Computed values

Formula; Symmetry; Case; Method; Remark; Result
CaCuAs; P63/mmc; C on As's site, in the growth that favours it most; r2SCAN with HSE06 band edges; -; formation energy with Fermi level in mid gap 2.03 eV
Ca3Al2Si3O12; Ia-3d, #230; La_Ca defect; r2SCAN with HSE06 band edges; further charges may be stable; "unpaired electrons (charge +1) 0.00; unpaired electrons (charge 0) 1"
CoFe2Se4; C2/m, #12; dilute solid solution of silicon; DFT-r2SCAN; "it replaces Fe; with a chemical potential of -0.56 eV for the replaced atom"; heat of solution from its element -0.10 eV
Ruddlesden–Popper bilayer strontium ruthenate; Ccce, #68; (0 1 0) face, top layer O, then Sr; DFT-r2SCAN; -; tensile surface stress averaged over directions 1.6 N/m
zircon (ZrSiO4); -; Va_Si–H_i pair; PBE0; "the host may rearrange around v_Si–H_i(+1); v_Si(0) can rearrange into a lower defect; the host may rearrange around v_Si(0); v_Si can rearrange into a lower defect"; binding energy (positive if they attract) (v_Si(0) + H_i(+1) → v_Si–H_i(+1)) 2.19 eV
Mo0.103W0.897S2; R3m; random alloy; DFT-HSE06; -; "calculated band gap with spin-orbit coupling 1.47 eV; least direct gap at the points calculated 2.28 eV; calculated gap bowing 0.03 eV; bowing with spin-orbit coupling -0.06 eV"
Ag3NSeO3; R3c, #161; Sr_Ag defect, μi fixed by the host's decomposition phases; r2SCAN with HSE06 band edges; -; "formation energy with Fermi level at valence band top (charge +1) 0.60 eV; formation energy with Fermi level at valence band top (charge 0) 2.38 eV"
SrCaZnP2; Cmc2_1, #36; La_Ca defect, defect formation energy minimized over growth conditions; r2SCAN with HSE06 band edges; -; formation energy with Fermi level in mid gap 0.20 eV
h-boron nitride; -; Al_B–B_N pair; DFT-HSE06; "Al_B–B_N(+4) may not be converged; Al_B–B_N(+3) may not be converged"; "transition level above valence band (+4/+3) 0.02 eV; transition level below conduction band (+4/+3) 5.53 eV"
MgHfRhIr; F-43m, #216; (1 0 0) face, top layer a half-occupied layer of MgHf, then RhIr; DFT-r2SCAN; -; tensile surface stress averaged over directions 3.6 N/m
4H-silicon carbide; -; B_C–Ge_Si pair; DFT-HSE06; -; "binding energy (positive if they attract) (Fermi level at the valence band's top) 0.19 eV; binding energy (positive if they attract) (Fermi level at mid-gap) 0.16 eV; binding energy (positive if they attract) (Fermi level at the conduction band's bottom) 0.16 eV; binding energy (positive if they attract) (between neutral defects) 0.18 eV"
calcium orthostannate (Ca2SnO4); Imma, #74; Li_Ca defect, 4e (0, 0.25, 0.61), under optimal growth conditions for forming this defect; r2SCAN with HSE06 band edges; further charges may be stable; "formation energy with Fermi level at valence band top (charge +1) 2.06 eV; formation energy with Fermi level at valence band top (charge 0) 1.75 eV; formation energy with Fermi level at valence band top (charge -1) 2.86 eV"
InGaZnO4; P2/m; Li on Zn's site next to Si on Ga's site, an ordered alloy; DFT-r2SCAN; -; binding energy (positive if they attract) (Li_Zn(-1) + Si_Ga(+1) → Li_Zn–Si_Ga(0)) 0.45 eV
ordered CdTe0.25Se0.5S0.25; I-42m, #121; substitutional vanadium impurity at the Cd site; r2SCAN+rVV10 with HSE06 band edges; -; "unpaired electrons (charge +1) 2; unpaired electrons (charge 0) 3"
MgMoO4·H2O; P-1, #2; F_O defect, site multiplicity 2, Wyckoff letter i, coordinates 0.14, 0.63, 0.83; r2SCAN with HSE06 band edges; -; "unpaired electrons (charge +1) 0.00; unpaired electrons (charge 0) 1"
HfZrO4; Pc; Y on Hf's site, an ordered alloy; PBE0; -; transition level above valence band (0/-1) 0.98 eV